| compound | symmetry | theory | result |
|---|---|---|---|
| LaRhZn | Pnma, orthorhombic | r²SCAN | volume 20.5 Å³ per atom |
| CuBe$_{2}$GaTe$_{4}$ | I$\bar{4}$2m, tetragonal | HSE06 | calculated band gap 1.61 eV |
| BaBOF$_{3}$ | Cc, monoclinic | r²SCAN | electronic permittivity by r2SCAN 2.45 |
| FeWCl$_{6}$ | R3, rhombohedral | r2SCAN+U+rVV10 | volume 22.0 Å³ per atom |
| CeWC2 | Pnma | r²SCAN | net magnetic moment 0.00 μB per atom |
| K3BeF5 | I4/mcm | HSE06 | calculated least direct gap 8.78 eV |
| RbCa$_{2}$H$_{5}$ | I4/mcm, tetragonal | r²SCAN | density 2.09 g/cm³; cohesive energy 2.60 eV/atom |
| LiBaInSb$_{2}$ | P2/m, monoclinic | PBE | volume 32.6 Å³ per atom |
| Li$_{6}$Mn$_{3}$Sn$_{5}$O$_{16}$ | P1, triclinic | r2SCAN+U | calculated least direct gap 1.06 eV |
| K$_{2}$MnTiCl$_{6}$ | Pmc2$_{1}$, orthorhombic | r2SCAN+U | largest atomic moment 4.47 μB; magnetisation 0.00 T; lead of parallel spins over the best other order -59 meV per magnetic atom |
| Cs$_{2}$Ba(O$_{2}$)$_{2}$ | Fddd, orthorhombic | r²SCAN | energy above competing phases 10 meV/atom |
| ScCrH$_{4}$ | P4/mmm, tetragonal | r²SCAN | largest atomic moment 2.51 μB; magnetisation 0.74 T; size of the spin polarisation at Fermi level 27 %; lead of parallel spins over the best other order 93 meV per magnetic atom |